Calculated properties

HSE06-D3(BJ)//r²SCAN+rVV10 run on fluorinated monoclinic ZrO2(-111), with 18.0 F per nm², reaction Zr(NMe2)* + 3 F* → Zr vacancy + ZrF3(NMe2)(g) at a top Zr atom (originally bonded to already come out onto the surface, 6.4 Å from its site, and has 6 F), in a rebuilt form of the surface, 1.33 nm² cell (remark: not checked against measurements; includes a rearrangement of the surface; the surface has many rebuilt forms, and lower ones may exist; the surface is metastable, as it has a lower form) finished: desorption energy of the volatile etch product = 2.81 eV
r²SCAN+rVV10 run on ScF3(100), fivefold site, reaction Sc(NMe2)2* + F* → Sc vacancy + ScF(NMe2)2(g) at a top Sc atom (originally bonded to 5 F), 1.62 nm² cell (remark: not checked against measurements; a state may be metastable; the vacancy's form may be peculiar to r2SCAN+rVV10) finished: desorption energy of the volatile etch product = 5.39 eV
rev-vdW-DF2//r²SCAN+rVV10 run on clean amorphous HfO2 surface, reaction Hf(hfac)4* + 4 H* (on O) → Hf vacancy holding 4 H + Hf(hfac)4(g) at a top Hf atom (originally bonded to 5 O), 1.19 nm² cell (remark: not checked against measurements; a state may be metastable; crowded by its periodic images; one patch of a glass that a learned potential made) finished: desorption energy of the volatile etch product = 1.84 eV
r²SCAN+rVV10 run on (10-10) surface of LaCl3, reaction La(PMe3)* + 3 Cl* → La vacancy + LaCl3(PMe3)(g) at a top La atom (originally bonded to 8 Cl), 1.96 nm² cell (remark: not checked against measurements) finished: desorption energy of the volatile etch product = 4.95 eV
RPBE//r²SCAN+rVV10 run on (0001) surface of LaF3, reaction La(THF)* + 3 F* → La vacancy + LaF3(THF)(g) at a top La atom (originally bonded to 9 F), 1.33 nm² cell (remark: not checked against measurements) finished: desorption energy of the volatile etch product = 2.43 eV
HSE06-D3(BJ)//r²SCAN+rVV10 run on (110) surface of NiF2, reaction Ni* + 2 F* → Ni vacancy + NiF2(g) at a top Ni atom (originally bonded to 5 F), 1.20 nm² cell (remark: not checked against measurements) finished: desorption energy of the volatile etch product = 5.15 eV
RPBE//r²SCAN+rVV10 run on wurtzite-type ZnO(10-10), clean surface, reaction Zn(acnac)2* + 2 H* (on O) → Zn vacancy holding 2 H + Zn(acnac)2(g) (acnac = 4-iminopent-2-en-2-olate) at a top Zn atom (originally bonded to 3 O), 1.34 nm² cell (remark: not checked against measurements; a state may be metastable; crowded by its periodic images) finished: desorption energy of the volatile etch product = 0.09 eV
HSE06-D3(BJ)//r²SCAN+rVV10 run on AlOF in the amorphous phase, reaction AlH3* → Al vacancy + AlH3(g) at a top Al atom (originally bonded to 4 F and 2 O), in a rebuilt form of the surface, 1.39 nm² cell (remark: not checked against measurements; a state may be metastable; one site of one small amorphous model) finished: desorption energy of the volatile etch product = 3.15 eV
r²SCAN+rVV10 run on HfF4 in the amorphous phase, reaction HfH3* + F* → Hf vacancy + HfH3F(g) at a top Hf atom (originally bonded to 6 F), 1.39 nm² cell (remark: not checked against measurements; includes a rearrangement of the surface; one site of one small amorphous model) finished: desorption energy of the volatile etch product = 3.63 eV
rev-vdW-DF2//r²SCAN+rVV10 run on (111) surface of CaF2, reaction Ca(acac)* + F* → Ca vacancy + CaF(acac)(g) at a top Ca atom (originally bonded to 7 F), 1.52 nm² cell (remark: not checked against measurements) finished: desorption energy of the volatile etch product = 4.84 eV
r²SCAN+rVV10 run on pristine monoclinic HfO2(-111), reaction Hf(tfac)4* + 4 H* (on O) → Hf vacancy holding 4 H + Hf(tfac)4(g) (tfac = trifluoroacetylacetonate) at a top Hf atom (originally bonded to 6 O), 1.31 nm² cell (remark: not checked against measurements; a state may be metastable; crowded by its periodic images) finished: desorption energy of the volatile etch product = 4.63 eV
r²SCAN+rVV10 run on NiCl2(10-14), reaction NiBr2* → Ni vacancy + NiBr2(g) at a top Ni atom (originally bonded to 5 Cl), 1.44 nm² cell (remark: not checked against measurements) finished: desorption energy of the volatile etch product = 3.38 eV
ωB97M-V//r²SCAN+rVV10 run on fluorinated rutile SnO2(110), with 9.3 F per nm², reaction SnCl* + 3 F* → Sn vacancy + SnF3Cl(g) at a top Sn atom (originally bonded to 5 O and 1 F), 1.29 nm² cell (remark: not checked against measurements; sensitive to the slab's thickness) finished: desorption energy of the volatile etch product = 5.84 eV
RPBE//r²SCAN+rVV10 run on bare β-Ga2O3(010), reaction GaCl3(CO)2* + 3 H* (on O) → Ga vacancy holding 3 H + GaCl3(CO)2(g) at a top Ga atom (originally bonded to 3 O), 1.37 nm² cell (remark: not checked against measurements; a state may be metastable; the surface is metastable, as it has a lower form) finished: desorption energy of the volatile etch product = 0.71 eV
HSE06-D3(BJ)//r²SCAN+rVV10 run on (01-12) surface of InF3, reaction In(acac)* + 2 F* → In vacancy + InF2(acac)(g) at a top In atom (originally bonded to 6 F), 1.17 nm² cell (remark: not checked against measurements) finished: desorption energy of the volatile etch product = 4.33 eV
ωB97M-V//r²SCAN+rVV10 run on (001) surface of SnF4, reaction Sn(py)2* + 4 F* → Sn vacancy + SnF4(py)2(g) (py = pyridine) at a top Sn atom (originally bonded to 6 F), 1.65 nm² cell (remark: not checked against measurements; a state may be metastable) finished: desorption energy of the volatile etch product = 4.31 eV
r²SCAN+rVV10 run on β-ZrF4(100) plus one ZrF4 formula unit, reaction Zr(NMe2)* + 3 F* → ZrF3(NMe2)(g) at the added Zr atom (originally bonded to 6 F), 1.54 nm² cell (remark: not checked against measurements) finished: desorption energy of the volatile etch product = 2.42 eV
r²SCAN+rVV10 run on (100) surface of HfF4, reaction HfI4* → Hf vacancy + HfI4(g) at a top Hf atom (originally bonded to 6 F), 1.52 nm² cell (remark: not checked against measurements) finished: desorption energy of the volatile etch product = 1.84 eV
RPBE//r²SCAN+rVV10 run on fluorinated bixbyite Y2O3(111), with 3.1 F per nm², reaction YCl2* + F* → Y vacancy + YFCl2(g) at a top Y atom (originally bonded to 3 O and 3 F), 1.94 nm² cell (remark: not checked against measurements; a state may be metastable) finished: desorption energy of the volatile etch product = 5.82 eV
rev-vdW-DF2//r²SCAN+rVV10 run on bare bixbyite In2O3(111), reaction InCl3(CH3CN)2* + 3 H* (on O) → In vacancy holding 3 H + InCl3(CH3CN)2(g) at a top In atom (originally bonded to 5 O), 1.78 nm² cell (remark: not checked against measurements; a state may be metastable) finished: desorption energy of the volatile etch product = 2.81 eV
rev-vdW-DF2//r²SCAN+rVV10 run on (100) surface of LiF, reaction Li(NMe2)* → Li vacancy + Li(NMe2)(g) at a top Li atom (originally bonded to 5 F), 1.18 nm² cell (remark: not checked against measurements) finished: desorption energy of the volatile etch product = 2.56 eV
ωB97M-V//r²SCAN+rVV10 run on defective α-AlF3(01-12) surface with one AlF3 added as an ad-unit, reaction AlBr2* + F* → AlFBr2(g) at the added Al atom (originally bonded to 5 F), 1.92 nm² cell (remark: not checked against measurements; a state may be metastable) finished: desorption energy of the volatile etch product = 3.01 eV
rev-vdW-DF2//r²SCAN+rVV10 run on GaF3(01-12), fivefold site, reaction GaI3* → Ga vacancy + GaI3(g) at a top Ga atom (originally bonded to 5 F), 2.01 nm² cell (remark: not checked against measurements; a state may be metastable) finished: desorption energy of the volatile etch product = 1.98 eV
HSE06-D3(BJ)//r²SCAN+rVV10 run on bare Cr2O3(01-12) surface, reaction Cr(acac)3* + 3 H* (on O) → Cr vacancy holding 3 H + Cr(acac)3(g) at a top Cr atom (originally bonded to 5 O), 1.32 nm² cell (remark: not checked against measurements; a state may be metastable; crowded by its periodic images) finished: desorption energy of the volatile etch product = 3.26 eV
RPBE//r²SCAN+rVV10 run on Cu(111) (one adatom), reaction CuCl2(N2H4)* → CuCl2(N2H4)(g) at the added Cu atom (originally bonded to 3 Cu), 1.37 nm² cell (remark: not checked against measurements) finished: desorption energy of the volatile etch product = 1.15 eV
rev-vdW-DF2//r²SCAN+rVV10 run on (10-14) surface of CoCl2, reaction Co(HCOO)2* → Co vacancy + Co(HCOO)2(g) at a top Co atom (originally bonded to 5 Cl), 1.49 nm² cell (remark: not checked against measurements) finished: desorption energy of the volatile etch product = 2.00 eV
RPBE//r²SCAN+rVV10 run on fluorinated α-Al2O3(0001), θ(F) = 10.2 nm⁻², reaction Al(NMe2)* + 2 F* → Al vacancy + AlF2(NMe2)(g) at a top Al atom (originally bonded to 3 F and 3 O), in a rebuilt form of the surface, 1.37 nm² cell (remark: not checked against measurements; the starting site has a lower form; the surface has many rebuilt forms, and lower ones may exist) finished: desorption energy of the volatile etch product = 3.26 eV